First-principles data

compound & case & theory & As-In distance at the transition state (a bond that the reaction forms) [Å] & H-As distance at the transition state (a bond that the reaction forms) [Å] & As-H distance at the transition state (a bond that the reaction breaks) [Å] & lower bound on the transition state's imaginary frequency [cm-1] \\
\hline
clean InAs(001)-β2(2×4) & reaction AsH2C(CH3)3(g) → AsHC(CH3)3* + H* (dissociative adsorption; AsHC(CH3)3 goes to the In atom and H to the As atom) at a threefold atom at the trench's edge and the dimer atom that it bears (bare In and bare As), 2.96 nm² cell & r2SCAN+rVV10 & 2.65 & 1.86 & 1.80 & 703 \\